Simulation summary

Task: estimate the GGA-PBEsol result for anatase TiO2 with 4 interstitial H and 1 Ti vacancy in 16 formula units (lowest-energy arrangement identified, zero stress, space group P-4, ideal anatase setting with a ≤ b, monodomain, clamped (constant-strain) response at 0 K) (remark: the same calculation in r2SCAN+rVV10 missed its lab check).
Answer: large-signal ε_r (E ∥ b, ±1 MV/cm) 63.3, ΔP_b from 0 to 1 MV/cm (E ∥ b) 5.52 μC/cm2 and energy storage density at 1 MV/cm along b 2.71 J/cm³

Task: estimate the r2SCAN+rVV10 with PBEsol's Born charges and ε∞ result for Si-substituted perovskite SrHfO3 (1 Si on Hf sites per 8 formula units) (stress-free R-3 reference state, axes a_pc ≤ b_pc ≤ c_pc, monodomain at 0 K, fixed-strain boundary conditions) (remark: not checked against measurements).
Answer: c-axis relative permittivity between −1 and +1 MV/cm 34.2, polarization change ΔP along c under an applied field of 1 MV/cm 2.94 μC/cm2 and stored energy density ∫E dP from 0 to 1 MV/cm along c 1.46 J/cm³

Task: estimate the r2SCAN+rVV10 with PBEsol's Born charges and ε∞ result for TiO2 (anatase) (film orientation: (112), biaxial strain: +0.5%, space group: C2/c, axes: ideal anatase cell with a ≤ b, single domain, fixed strain, 0 K) (remark: this method missed its lab check).
Answer: relative permittivity normal to the film between −1 and +1 MV/cm 49.4, P(1 MV/cm) − P(0) along the film normal 4.29 μC/cm2 and energy-storage density W at 1 MV/cm normal to the film 2.14 J/cm³

Q: What does DFT-LDA give for the rutile modification of TiO2 (coherent (111) epilayer on IrO2, Cm symmetry, axes referred to the ideal rutile cell, a ≤ b, monodomain, constant-strain response at 0 K) (remark: the same calculation in r2SCAN+rVV10 missed its lab check; functionals disagree on whether it's polar; its symmetry isn't settled; undoped rutile TiO2 comes out much too soft)?
A: The relative permittivity normal to the film between −1 and +1 MV/cm is 214, the field-induced polarization perpendicular to the film at 1 MV/cm, for the stiffer field polarity is 18.42 μC/cm2 and the stored energy density U (E = 1 MV/cm, out of plane, stiffer polarity) is 8.39 J/cm³.

Task: estimate the r2SCAN+rVV10 with PBEsol's Born charges and ε∞ result for hafnium-alloyed rutile TiO2 containing 1 Hf in place of Ti per 8 formula units (coherent (110) epilayer on SnO2, Cm symmetry, axes referred to the ideal rutile cell, a ≤ b, monodomain, constant-strain response at 0 K) (remark: this method missed its lab check; functionals give different space groups; for one orientation of the dopants; the cell is polar, so this may be a frozen ferroelectric's response; undoped rutile TiO2 comes out much too soft).
Answer: relative permittivity normal to the film between −1 and +1 MV/cm 83.0, P(1 MV/cm) − P(0) along the film normal 7.26 μC/cm2 and energy-storage density W at 1 MV/cm normal to the film 3.32 J/cm³

Q: What does DFT-LDA give for rutile TiO2 with 1 Ba for Ti and 1 O vacancy in 16 formula units (lowest arrangement found, stress-free, space group P1, the ideal rutile cell's axes a ≤ b, single domain at 0 K and fixed strain) (remark: the same calculation in r2SCAN+rVV10 missed its lab check; the rutile cell is partly reconstructed; the rutile cell can't hold a distortion that may lower it; the cell is polar, so this may be a frozen ferroelectric's response; undoped rutile TiO2 comes out much too soft)?
A: The c-axis relative permittivity between −1 and +1 MV/cm is 79.1, the polarization change ΔP from 0 to 1 MV/cm along the stiffer of the ±c directions is 6.72 μC/cm2, the electrostatic energy density stored under a c-axis field of 1 MV/cm in the stiffer sense is 3.33 J/cm³, the induced dipole moment per unit volume at 1 MV/cm along +c or −c, whichever is dielectrically softer is 7.11 μC/cm2 and the c-axis energy storage density (ESD) at 1 MV/cm for the softer polarity is 3.59 J/cm³.

Q: What does GGA-PBEsol give for Ge-substituted anatase TiO2 (5 Ge on Ti sites per 8 formula units) (single SQS, zero stress, space group P2, ideal anatase axes with a ≤ b, single domain at 0 K and constant strain) (remark: the same calculation in r2SCAN+rVV10 missed its lab check)?
A: The large-signal ε_r (E ∥ b, ±1 MV/cm) is 19.5, the ΔP_b from 0 to 1 MV/cm (E ∥ b) is 1.64 μC/cm2 and the energy storage density at 1 MV/cm along b is 0.82 J/cm³.

Q: What does GGA-PBEsol give for a (111) superlattice of perovskite SrTiO3 and SrZrO3 (1 and 3 cation planes in turn, stress-free, space group P21/c, pseudocubic axes a ≤ b ≤ c, single domain at 0 K and fixed strain) (remark: not checked against measurements; omits the quantum motion that keeps real SrTiO3 non-polar)?
A: The dielectric constant κ normal to the layers, averaged over the field range ±1 MV/cm is 51.6, the induced polarization perpendicular to the layers at E = 1 MV/cm is 4.48 μC/cm2 and the energy-storage density W at E = 1 MV/cm (E ⊥ layers) is 2.23 J/cm³.

Q: What does r2SCAN+rVV10 with PBEsol's Born charges and ε∞ give for perovskite-type SrSnO3 (single-domain I4/mcm film, (001) orientation, biaxial strain of -3%, a ≤ b in pseudocubic notation, fixed cell at 0 K) (remark: not checked against measurements)?
A: The relative permittivity normal to the film between −1 and +1 MV/cm is 16.4, the P(1 MV/cm) − P(0) along the film normal is 1.37 μC/cm2 and the energy-storage density W at 1 MV/cm normal to the film is 0.68 J/cm³.

Task: estimate the DFT-LDA result for a perovskite SrHfO3 supercell of 8 formula units with 1 Hf replaced by Ga and another 1 by Ta (lowest arrangement found, stress-free, space group P-1, pseudocubic axes a ≤ b ≤ c, single domain at 0 K and fixed strain) (remark: not checked against measurements).
Answer: c-axis relative permittivity between −1 and +1 MV/cm 32.5, polarization change ΔP along c under an applied field of 1 MV/cm 2.78 μC/cm2 and stored energy density ∫E dP from 0 to 1 MV/cm along c 1.39 J/cm³

Q: What does r2SCAN+rVV10 with PBEsol's Born charges and ε∞ give for rutile TiO2 with 1 Sr for Ti and 2 F for O in 8 formula units (lowest arrangement found, stress-free, space group Imm2, the ideal rutile cell's axes a ≤ b, single domain at 0 K and fixed strain) (remark: this method missed its lab check; undoped rutile TiO2 comes out much too soft)?
A: The large-signal ε_r (E ∥ b, ±1 MV/cm) is 35.3, the b-axis induced polarization at E = 1 MV/cm (stiffer bias polarity) is 3.02 μC/cm2, the b-axis energy storage density (ESD) at 1 MV/cm in the stiffer sense is 1.50 J/cm³, the b-axis polarisation at 1 MV/cm relative to zero field (softer sense) is 3.06 μC/cm2 and the ESD at 1 MV/cm along b (softer bias polarity) is 1.53 J/cm³.

Q: What does DFT-LDA give for rutile TiO2 with 4 Ti replaced by Sc and 4 by Ta in a supercell of 8 formula units (lowest arrangement found, stress-free, space group P-421m, the ideal rutile cell's axes a ≤ b, single domain at 0 K and fixed strain) (remark: the same calculation in r2SCAN+rVV10 missed its lab check; undoped rutile TiO2 comes out much too soft)?
A: The large-signal ε_r (E ∥ b, ±1 MV/cm) is 35.1, the ΔP_b from 0 to 1 MV/cm (E ∥ b) is 3.02 μC/cm2 and the energy storage density at 1 MV/cm along b is 1.50 J/cm³.

Task: estimate the r2SCAN+rVV10 with PBEsol's Born charges and ε∞ result for perovskite-type SrHfO3 (coherent (111) film at +2% biaxial strain, one P21/c domain, pseudocubic axes a, b, c from shortest to longest, 0 K, strain held constant) (remark: not checked against measurements).
Answer: relative permittivity normal to the film between −1 and +1 MV/cm 26.9, P(1 MV/cm) − P(0) along the film normal 2.29 μC/cm2 and energy-storage density W at 1 MV/cm normal to the film 1.15 J/cm³

Q: What does DFT-LDA give for rutile TiO2 ((100) film strained 25% of the way to the lattice of RuO2, space group Pnnm, the ideal rutile cell's axes, single domain at 0 K and fixed strain) (remark: the same calculation in r2SCAN+rVV10 missed its lab check; functionals disagree on whether it's polar; undoped rutile TiO2 comes out much too soft)?
A: The relative permittivity normal to the film between −1 and +1 MV/cm is 208, the P(1 MV/cm) − P(0) along the film normal is 18.29 μC/cm2 and the energy-storage density W at 1 MV/cm normal to the film is 8.18 J/cm³.

Q: What does GGA-PBEsol give for Al-substituted anatase TiO2 with 2 Al on the Ti sublattice and 1 vacancy on the O sublattice per 8 f.u. (lowest-energy arrangement identified, zero stress, space group P-1, ideal anatase setting with a ≤ b, monodomain, clamped (constant-strain) response at 0 K) (remark: the same calculation in r2SCAN+rVV10 missed its lab check; the anatase cell is partly reconstructed; a lower form of the anatase cell exists)?
A: The large-signal ε_r (E ∥ b, ±1 MV/cm) is 23.2, the ΔP_b from 0 to 1 MV/cm (E ∥ b) is 1.97 μC/cm2 and the energy storage density at 1 MV/cm along b is 0.98 J/cm³.

Task: estimate the GGA-PBEsol result for a rutile TiO2/HfO2 (101) superlattice (1 and 1 cation planes in turn, stress-free, space group Pc, the ideal rutile cell's axes, single domain at 0 K and fixed strain) (remark: the same calculation in r2SCAN+rVV10 missed its lab check; the cell is polar, so this may be a frozen ferroelectric's response; undoped rutile TiO2 comes out much too soft).
Answer: dielectric constant κ normal to the layers, averaged over the field range ±1 MV/cm 51.6, polarization induced by 1 MV/cm (normal to the layers, in the stiffer sense) 4.47 μC/cm², energy density stored at 1 MV/cm (normal to the layers, in the stiffer sense) 2.23 J/cm³, polarization induced by 1 MV/cm (normal to the layers, in the softer sense) 4.49 μC/cm² and energy density stored at 1 MV/cm (normal to the layers, in the softer sense) 2.23 J/cm³

Task: estimate the r2SCAN+rVV10 with PBEsol's Born charges and ε∞ result for rutile TiO2 with 2 Al_Ti and 1 V_O per 8-f.u. cell (lowest arrangement found, (101) film strained 50% of the way to the lattice of MoO2, space group P1, the ideal rutile cell's axes, single domain at 0 K and fixed strain) (remark: this method missed its lab check; the cell is polar, so this may be a frozen ferroelectric's response; undoped rutile TiO2 comes out much too soft).
Answer: relative permittivity normal to the film between −1 and +1 MV/cm 61.4, field-induced polarization perpendicular to the film at 1 MV/cm, for the stiffer field polarity 5.24 μC/cm2 and stored energy density U (E = 1 MV/cm, out of plane, stiffer polarity) 2.58 J/cm³

Task: estimate the GGA-PBEsol result for the rutile modification of TiO2 ((001) film clamped to the lattice of SnO2, space group I-4, the ideal rutile cell's axes a ≤ b, single domain at 0 K and fixed strain) (remark: the same calculation in r2SCAN+rVV10 missed its lab check; undoped rutile TiO2 comes out much too soft).
Answer: relative permittivity normal to the film between −1 and +1 MV/cm 160, P(1 MV/cm) − P(0) along the film normal 14.05 μC/cm2 and energy-storage density W at 1 MV/cm normal to the film 7.07 J/cm³

Task: estimate the DFT-LDA result for calcium-doped TiO2 anatase with interstitial hydrogen (1 Ca in place of Ti and 2 H_int in 8 formula units) (most stable ordering identified (P1), optimized at zero stress, undistorted anatase axes labeled so that a ≤ b, single-domain state at 0 K and fixed strain) (remark: the same calculation in r2SCAN+rVV10 missed its lab check).
Answer: large-signal ε_r (E ∥ b, ±1 MV/cm) 34.4, b-axis induced polarization at E = 1 MV/cm (stiffer bias polarity) 2.96 μC/cm2, b-axis energy storage density (ESD) at 1 MV/cm in the stiffer sense 1.47 J/cm³, b-axis polarisation at 1 MV/cm relative to zero field (softer sense) 2.96 μC/cm2 and ESD at 1 MV/cm along b (softer bias polarity) 1.48 J/cm³

Q: What does GGA-PBEsol give for Sr-doped rock-salt MgO (1 Sr replacing Mg in 16 formula units) (stress-free, space group Im-3m, pseudocubic axes a ≤ b ≤ c, single domain at 0 K and fixed strain) (remark: not checked against measurements; r2SCAN+rVV10 misses the rise in permittivity seen in real (Be,Mg)O films)?
A: The c-axis relative permittivity between −1 and +1 MV/cm is 13.0, the polarization change ΔP along c under an applied field of 1 MV/cm is 1.06 μC/cm2 and the stored energy density ∫E dP from 0 to 1 MV/cm along c is 0.53 J/cm³.

Q: What does GGA-PBEsol give for Zr-substituted perovskite BaTiO3 (2 Zr on Ti sites per 8 formula units) (one quasi-random cell, stress-free, space group Cm, pseudocubic axes a ≤ b ≤ c, single domain at 0 K and fixed strain) (remark: the same calculation in r2SCAN+rVV10 missed its lab check; the cell is polar, so this may be a frozen ferroelectric's response)?
A: The large-signal ε_r (E ∥ b, ±1 MV/cm) is 54.4, the b-axis induced polarization at E = 1 MV/cm (stiffer bias polarity) is 4.18 μC/cm2, the b-axis energy storage density (ESD) at 1 MV/cm in the stiffer sense is 2.05 J/cm³, the b-axis polarisation at 1 MV/cm relative to zero field (softer sense) is 5.28 μC/cm2 and the ESD at 1 MV/cm along b (softer bias polarity) is 2.78 J/cm³.

Q: What does DFT-LDA give for Sn-substituted perovskite CaTiO3 (4 Sn on Ti sites per 8 formula units) (single SQS realization, relaxed to zero stress then held at constant strain, P1 symmetry, a ≤ b ≤ c in the pseudocubic frame, monodomain state at 0 K) (remark: the same calculation in r2SCAN+rVV10 missed its lab check; the cell is polar, so this may be a frozen ferroelectric's response; r2SCAN+rVV10 overestimates undoped CaTiO3's permittivity)?
A: The dielectric constant along a between fields of ±1 MV/cm is 57.9, the dielectric polarisation induced along a by a 1 MV cm⁻¹ field in the lower-permittivity sense is 4.09 μC/cm2, the stored energy density at 1 MV/cm along a (stiffer field polarity) is 1.91 J/cm³, the field-induced polarization along a at 1 MV/cm (softer sense) is 5.98 μC/cm2 and the energy storage density at 1 MV/cm along the a axis, in the softer sense is 2.98 J/cm³.

Q: What does r2SCAN+rVV10 with PBEsol's Born charges and ε∞ give for Ruddlesden-Popper Ba3Ti2O7 ((001) film at 0% biaxial strain, space group Fmm2, the ideal Ruddlesden-Popper cell's axes a ≤ b, single domain at 0 K and fixed strain) (remark: this method missed its lab check; functionals disagree on how polar it is; the cell is polar, so this may be a frozen ferroelectric's response)?
A: The relative permittivity normal to the film between −1 and +1 MV/cm is 27.6, the P(1 MV/cm) − P(0) along the film normal is 2.35 μC/cm2 and the energy-storage density W at 1 MV/cm normal to the film is 1.18 J/cm³.

Q: What does DFT-LDA give for Ca-substituted perovskite BaZrO3 (2 Ca on Ba sites per 8 formula units) (one quasi-random cell, stress-free, space group Pmm2, pseudocubic axes a ≤ b ≤ c, single domain at 0 K and fixed strain) (remark: not checked against measurements; the perovskite cell's tilts and polarity may come from its cation order; the cell is polar, so this may be a frozen ferroelectric's response)?
A: The dielectric constant along a between fields of ±1 MV/cm is 51.1, the ΔP_a at E = 1 MV/cm is 4.43 μC/cm2 and the energy-storage density W at E = 1 MV/cm (E ∥ a) is 2.22 J/cm³.

Task: estimate the GGA-PBEsol result for Ca-substituted perovskite SrTiO3 (4 Ca on Sr sites per 8 formula units) (one quasi-random cell, (001) film at +1% biaxial strain, space group Pm, pseudocubic axes a ≤ b, single domain at 0 K and fixed strain) (remark: the same calculation in r2SCAN+rVV10 missed its lab check; the perovskite cell's tilts and polarity may come from its cation order; for one orientation of the dopants; the cell is polar, so this may be a frozen ferroelectric's response; omits the quantum motion that keeps real SrTiO3 non-polar).
Answer: relative permittivity normal to the film between −1 and +1 MV/cm 93.9, P(1 MV/cm) − P(0) along the film normal 8.23 μC/cm2 and energy-storage density W at 1 MV/cm normal to the film 4.09 J/cm³

Q: What does GGA-PBEsol give for rutile TiO2 with 2 Al_Ti and 1 V_O per 8-f.u. cell (fully strained single-domain (110) epilayer on SnO2, lowest-energy configuration sampled, SG P1, axes as in ideal rutile, a ≤ b, at 0 K and constant strain) (remark: the same calculation in r2SCAN+rVV10 missed its lab check; the cell is polar, so this may be a frozen ferroelectric's response; undoped rutile TiO2 comes out much too soft)?
A: The relative permittivity normal to the film between −1 and +1 MV/cm is 54.2, the field-induced polarization perpendicular to the film at 1 MV/cm, for the stiffer field polarity is 4.25 μC/cm2 and the stored energy density U (E = 1 MV/cm, out of plane, stiffer polarity) is 1.99 J/cm³.

Q: What does r2SCAN+rVV10 with PBEsol's Born charges and ε∞ give for perovskite-type LaScO3 (single-domain P21/m film, (001) orientation, biaxial strain of -2%, a ≤ b in pseudocubic notation, fixed cell at 0 K) (remark: not checked against measurements)?
A: The relative permittivity normal to the film between −1 and +1 MV/cm is 32.0, the P(1 MV/cm) − P(0) along the film normal is 2.74 μC/cm2 and the energy-storage density W at 1 MV/cm normal to the film is 1.37 J/cm³.

Q: What does GGA-PBEsol give for Ruddlesden-Popper Sr2TiO4 ((001) film clamped to the lattice of SrMoO3, space group Fmm2, the ideal Ruddlesden-Popper cell's axes a ≤ b, single domain at 0 K and fixed strain) (remark: the same calculation in r2SCAN+rVV10 missed its lab check; functionals disagree on how polar it is; the cell is polar, so this may be a frozen ferroelectric's response; its symmetry isn't settled)?
A: The relative permittivity normal to the film between −1 and +1 MV/cm is 17.9, the P(1 MV/cm) − P(0) along the film normal is 1.49 μC/cm2 and the energy-storage density W at 1 MV/cm normal to the film is 0.75 J/cm³.

Task: estimate the r2SCAN+rVV10 with PBEsol's Born charges and ε∞ result for indium- and antimony-doped TiO2 anatase (2 In and 2 Sb in place of titanium in 8 formula units) (most stable ordering identified (P2221), optimized at zero stress, undistorted anatase axes labeled so that a ≤ b, single-domain state at 0 K and fixed strain) (remark: this method missed its lab check).
Answer: large-signal ε_r (E ∥ b, ±1 MV/cm) 20.2, ΔP_b from 0 to 1 MV/cm (E ∥ b) 1.70 μC/cm2 and energy storage density at 1 MV/cm along b 0.85 J/cm³

Q: What does GGA-PBEsol give for hafnium-alloyed rutile TiO2 containing 6 Hf in place of Ti per 8 formula units (T = 0 K, constant strain, monodomain, one unstressed quasi-random cell of Cm symmetry, axes as in the ideal rutile cell with a ≤ b) (remark: the same calculation in r2SCAN+rVV10 missed its lab check; the cell is polar, so this may be a frozen ferroelectric's response; undoped rutile TiO2 comes out much too soft)?
A: The c-axis relative permittivity between −1 and +1 MV/cm is 39.4, the polarization change ΔP from 0 to 1 MV/cm along the stiffer of the ±c directions is 3.40 μC/cm2, the electrostatic energy density stored under a c-axis field of 1 MV/cm in the stiffer sense is 1.69 J/cm³, the induced dipole moment per unit volume at 1 MV/cm along +c or −c, whichever is dielectrically softer is 3.40 μC/cm2 and the c-axis energy storage density (ESD) at 1 MV/cm for the softer polarity is 1.70 J/cm³.

Q: What does r2SCAN+rVV10 with PBEsol's Born charges and ε∞ give for a (111) superlattice of perovskite SrTiO3 and LaScO3 (1 and 1 cation planes in turn, stress-free, space group Pc, pseudocubic axes a ≤ b ≤ c, single domain at 0 K and fixed strain) (remark: this method missed its lab check; the cell is polar, so this may be a frozen ferroelectric's response; omits the quantum motion that keeps real SrTiO3 non-polar)?
A: The dielectric constant κ normal to the layers, averaged over the field range ±1 MV/cm is 42.9, the polarization induced by 1 MV/cm (normal to the layers, in the stiffer sense) is 3.70 μC/cm², the energy density stored at 1 MV/cm (normal to the layers, in the stiffer sense) is 1.84 J/cm³, the polarization induced by 1 MV/cm (normal to the layers, in the softer sense) is 3.72 μC/cm² and the energy density stored at 1 MV/cm (normal to the layers, in the softer sense) is 1.86 J/cm³.

Q: What does GGA-PBEsol give for perovskite NdScO3 (stress-free, space group Pnma, pseudocubic axes a ≤ b ≤ c, single domain at 0 K and fixed strain) (remark: not checked against measurements)?
A: The dielectric constant along a between fields of ±1 MV/cm is 25.3, the ΔP_a at E = 1 MV/cm is 2.15 μC/cm2 and the energy-storage density W at E = 1 MV/cm (E ∥ a) is 1.08 J/cm³.